First-principles data

r²SCAN+rVV10 run on initially bare GaAs(110), after adsorbing 6.7 HF per nm², 1.35 nm² cell (remark: from a provisional projection) finished: ICOHP(H-As), mean for added H bonded to 1 As = -6.21 eV, avg. H-As bond order from ICOBI, added H on 1 As = 0.93